First-principles data

Task: estimate the PBE0-D3(BJ)//ωB97X-D3(BJ) result for the gas-phase ion-pair formation e⁻ + Ru(Me-amd) → Ru⁺ + Me-amd⁻ + e⁻ (Me-amd: N,N'-dimethylacetamidinato) (remark: not checked against measurements; a ground state's spin is unsure; an atom's spin-orbit lowering may be too small).
Answer: reaction threshold energy from thermochemistry at 0 K 8.41 eV

Task: estimate the B2GP-PLYP-D3(BJ)//ωB97X-D3(BJ) result for the gas-phase ion-pair formation e⁻ + CuCl(SMe2) → CuCl⁻ + Me2S⁺ + e⁻ (remark: not checked against measurements).
Answer: reaction threshold energy from thermochemistry at 0 K 9.08 eV

Task: estimate the ωB97M-V//ωB97X-D3(BJ) result for the gas-phase dissociative electron attachment e⁻ + Zr(OtBu) → Zr + OtBu⁻ (remark: not checked against measurements; an atom's spin-orbit lowering may be too small).
Answer: reaction threshold energy from thermochemistry at 0 K 3.11 eV

Q: What does B2GP-PLYP-D3(BJ)//ωB97X-D3(BJ) give for the gas-phase ion-pair formation e⁻ + CF3C≡CF → CF3⁺ + C2F⁻ + e⁻ (parent molecule: tetrafluoropropyne) (remark: not checked against measurements)?
A: The reaction threshold energy from thermochemistry at 0 K is 11.25 eV.

Task: estimate the r2SCAN-D4//ωB97X-D3(BJ) result for the gas-phase dissociative ionization e⁻ + RuH2F → RuH2 + F⁺ + 2 e⁻ (remark: not checked against measurements; a species has a lower, rearranged form).
Answer: reaction threshold energy from thermochemistry at 0 K 21.88 eV

Task: estimate the B2GP-PLYP-D3(BJ)//ωB97X-D3(BJ) result for the gas-phase dissociative electron attachment e⁻ + ZnEt(OSiMe3) → Zn(OSiMe3) + C2H5⁻ (remark: not checked against measurements).
Answer: reaction threshold energy from thermochemistry at 0 K 3.28 eV

Task: estimate the B2GP-PLYP-D3(BJ)//ωB97X-D3(BJ) result for the electron-impact fragmentation of TiH2Cl2 gas into a rearranged TiH2Cl⁺ cation and the atomic anion Cl⁻ (remark: not checked against measurements).
Answer: reaction threshold energy from thermochemistry at 0 K 8.29 eV

Q: What does ωB97M-V//ωB97X-D3(BJ) give for the gas-phase dissociative ionization e⁻ + B(OEt) → B + OEt⁺ (rearranged) + 2 e⁻ (remark: not checked against measurements)?
A: The reaction threshold energy from thermochemistry at 0 K is 12.57 eV.

Q: What does r2SCAN-D4//ωB97X-D3(BJ) give for F⁻ production by DEA to gas-phase ZrOF2 with ZrOF as the neutral fragment (remark: not checked against measurements)?
A: The reaction threshold energy from thermochemistry at 0 K is 3.17 eV.

Q: What does ωB97M-V//ωB97X-D3(BJ) give for the electron-induced fragmentation of a free In(AsH3) molecule into a singly charged indium cation, neutral AsH3 and 2 outgoing electrons (remark: not checked against measurements)?
A: The reaction threshold energy from thermochemistry at 0 K is 5.73 eV.

Task: estimate the ωB97M-V//ωB97X-D3(BJ) result for the gas-phase dissociative electron attachment e⁻ + tBu-dad → (CH3)3CNCHCHN + tBu⁻ (parent molecule: 1,4-di-tert-butyl-1,4-diazabutadiene) (remark: not checked against measurements).
Answer: reaction threshold energy from thermochemistry at 0 K 3.31 eV

Q: What does PBE0-D3(BJ)//ωB97X-D3(BJ) give for the gas-phase dissociative ionization e⁻ + Ir(MeCp)(C2H4)2 → Ir(C2H4)2⁺ + MeCp + 2 e⁻ (remark: not checked against measurements; a ground state's spin is unsure)?
A: The reaction threshold energy from thermochemistry at 0 K is 11.16 eV.